First-principles data

Crystal  Space group  Theory  Remark  Formation enthalpy [eV/atom]
SrAl2S4 (strontium thioaluminate)  I422  PET-OMat-S (machine-learned potential)  -  -1.45
Ca3Ga4Al2  C2/m  OFR2  doubtful: it includes the strain energy of another functional's geometry  -0.47